DFT results

r2SCAN+rVV10//rev-vdW-DF2 gives the reaction Ru(CH2CHCH2)2(cod)* → Ru(CH2CHCH2)(cod)* + CH2CHCH2* on Ru(0001) precovered with 7.5 O per nm² (1.59 nm² cell, cod: 1,5-cyclooctadiene) (remark: the same calculation in rev-vdW-DF2 missed its lab check on clean surfaces' barriers; any barrier to entering the layer is left out; the saddle is mainly another motion than the bond's breaking) an ETS relative to the gas-phase reactant of -0.49 eV.
r2SCAN+rVV10//rev-vdW-DF2 predicts that the reaction Co(EtCp)2* → Co(cyclo[C(CHCH3)CHCHCHCH])(EtCp)* + H* on Si-terminated CoSi2(111) precovered with 8.1 H per nm² (1.49 nm² cell) (remark: the same calculation in rev-vdW-DF2 missed its lab check on clean surfaces' barriers; the layer has a lower arrangement that the search missed; any barrier to entering the layer is left out) has an ETS relative to the gas-phase reactant of -0.14 eV.
r2SCAN+rVV10//rev-vdW-DF2 gives the reaction Al(C2H5)3* → Al(C2H5)2* + C2H5* on Al/Ni-terminated NiAl(110) precovered with 3.0 (EtCp) per nm² (1.64 nm² cell) (remark: the same calculation in rev-vdW-DF2 missed its lab check on clean surfaces' barriers) an ETS relative to the gas-phase reactant of 0.59 eV.
optB88-vdW//rev-vdW-DF2 predicts that the loss of one H atom from adsorbed CH3CH(CH3)OH to the Mo(110) surface, leaving CH3CH(CH2)OH* and H*, at a PF3 precoverage of 3.6 per nm² (1.12 nm² cell) (remark: the same calculation in rev-vdW-DF2 missed its lab check on clean surfaces' barriers; any barrier to entering the layer is left out) has an ETS relative to the gas-phase reactant of -0.83 eV.
rev-vdW-DF2 gives the CH3CH(CH3)OH* → CH3CH(CH2)OH* + H* step on an Ir(111) slab with 2.5 Me-amd per nm² already adsorbed (1.61 nm² cell, Me-amd: N,N'-dimethylacetamidinate) (remark: this method missed its lab check on clean surfaces' barriers; any barrier to entering the layer is left out) an ETS relative to the gas-phase reactant of 0.26 eV.
RPBE//rev-vdW-DF2 gives the reaction Rh(MeCp)(chd)* → Rh(chd)* + (MeCp)* on Rh(100) (chd: 1,3-cyclohexadiene) (remark: the path may rise further; only an estimate, as no saddle converged) an ETS relative to the gas-phase reactant of 0.38 eV.
r2SCAN+rVV10//rev-vdW-DF2 predicts that I transfer to the surface (SiH2I2* → SiH2I* + I*) on the Si-terminated (112) slab of tetragonal MoSi2 with a preadsorbed F layer of 14.5 atoms nm⁻² (1.24 nm² cell) (remark: the same calculation in rev-vdW-DF2 missed its lab check on clean surfaces' barriers; the layer has a lower arrangement that the search missed; the surface itself rearranges; the layer rearranges into a higher form than its reference, and a lower one may exist; may include a further rebuilding of the surface; only an estimate, as no saddle converged) has an ETS relative to the gas-phase reactant of 4.72 eV and a coverage-induced shift of the transition-state energy from its clean-surface value, both relative to the gas phase of 5.15 eV.
r2SCAN+rVV10//rev-vdW-DF2 gives the reaction Ru(C6H6)(chd)* → Ru(cyclo[CCHCHCHCHCH])(chd)* + H* on Al-terminated RuAl(100) precovered with 16.1 H per nm² (1.61 nm² cell, chd: 1,3-cyclohexadiene) (remark: the same calculation in rev-vdW-DF2 missed its lab check on clean surfaces' barriers; the barrier may be too high, as the path starts above the reactants' lowest state; any barrier to entering the layer is left out) an ETS relative to the gas-phase reactant of -0.03 eV.
rev-vdW-DF2 predicts that AlH(CH3)2(ads) → Al(CH3)2(ads) + H(ads) on Al-terminated Al3Ti(110), CH3CH(CH3)O-precovered at 3.6 nm⁻² (1.4 nm² cell) (remark: this method missed its lab check on clean surfaces' barriers; the layer rearranges into a higher form than its reference, and a lower one may exist; the barrier may be too low, as DFT didn't follow the whole path) has an ETS relative to the gas-phase reactant of 0.10 eV.
rev-vdW-DF2 predicts that the reaction Cu(hfac)(cod)* → Cu(cod)* + hfac* on Al-terminated θ-CuAl2(001) precovered with 1.6 hfac per nm² (1.83 nm² cell, cod: 1,5-cyclooctadiene, hfac: hexafluoroacetylacetonate) (remark: this method missed its lab check on clean surfaces' barriers; the barrier may be far too high, as the path may not begin at the reactant's lowest pose; the surface itself rearranges; the layer rearranges into a higher form than its reference, and a lower one may exist) has an ETS relative to the gas-phase reactant of -1.48 eV.
RPBE//rev-vdW-DF2 gives bond cleavage in SiH3Cl* forming SiH3* + Cl* on Si-terminated tetragonal WSi2(112) after preadsorption of 8.0 Cl atoms nm⁻² (1.24 nm² cell) (remark: the layer has a lower arrangement that the search missed; the surface itself rearranges; may include a further rebuilding of the surface) an ETS relative to the gas-phase reactant of 3.51 eV and a coverage-induced shift of the transition-state energy from its clean-surface value, both relative to the gas phase of 2.91 eV.
r2SCAN+rVV10//rev-vdW-DF2 predicts that the reaction SiH3N(CH3)2* → N(CH3)2* + SiH3* on Si-terminated PtSi(011) (axes b < a < c) precovered with 3.8 CH3 per nm² (1.58 nm² cell) (remark: the same calculation in rev-vdW-DF2 missed its lab check on clean surfaces' barriers; any barrier to entering the layer is left out) has an ETS relative to the gas-phase reactant of -0.85 eV.